HSE gives monoclinic FeMg$_4$Pd$_4$Pt$_5$ in #12 (small pair separation) (remark: doubtful: it includes the strain energy of another functional's geometry) an E(pair) − E(isolated defects) of 0.285 eV.

SevenNet-0 (machine-learned potential) gives In6Ga6PN9As2 in P3m1 (far pair) an E(pair) − E(isolated defects) of 0.207 eV.

PET-OMat-S (machine-learned potential) gives monoclinic In$_4$O$_9$PZn$_4$ in #8 (distant pair) an E(pair) − E(isolated defects) of -0.640 eV.

vdW-DF2 gives Ti6Zn5CoN2 in Imma (far pair) (remark: doubtful: it includes the strain energy of another functional's geometry) an E(pair) − E(isolated defects) of 0.015 eV.

GGA-PBEsol predicts that orthorhombic Br$_7$Na$_2$TeTl$_6$ in #44 (small pair separation) (remark: doubtful) has an E(pair) − E(isolated defects) of -0.398 eV.

GGA-PBEsol gives orthorhombic CdGe$_4$Mg$_7$O$_{16}$ in #20 (intermediate pair) an E(pair) − E(isolated defects) of -0.150 eV.

r2SCAN+D3(BJ) predicts that rhombohedral Al$_7$As$_8$Cd$_2$GeS$_2$ in #160 (intermediate pair) (remark: doubtful: a label or description may not fit the structure that was computed) has an E(pair) − E(isolated defects) of 0.021 eV.

GGA-PBEsol gives orthorhombic In$_7$P$_8$Y in #69 (small pair separation) (remark: doubtful) an E(pair) − E(isolated defects) of -0.060 eV.

HSE gives Y2Nb16C9 in R3m (far pair) (remark: doubtful: it includes the strain energy of another functional's geometry) an E(pair) − E(isolated defects) of -0.200 eV.

PET-OMat-S+D3(BJ) (machine-learned potential) gives monoclinic As$_2$Bi$_6$S$_{11}$Sb in #8 (intermediate pair) (remark: doubtful: the cell's symmetry or starting geometry may have kept it from a lower structure) an E(pair) − E(isolated defects) of -0.361 eV.

r²SCAN gives monoclinic PSn$_3$Te$_5$Y$_9$ in #5 (distant pair) (remark: doubtful: the reference from which the result counts may be unsound) an E(pair) − E(isolated defects) of 0.038 eV.

MACE-MPA-0 (machine-learned potential) gives monoclinic C$_4$S$_4$V$_7$Zr in #12 (small pair separation) an E(pair) − E(isolated defects) of -0.201 eV.